formula, method, remark, energy of the defect at the boundary minus that of the same defect in bulk WSi2 [eV]
diffusion of the pair of substitutional S and a vacancy on Si sites along the (103)[010] symmetric tilt grain boundary in C11b WSi2, RPBE, not checked against measurements, -1.06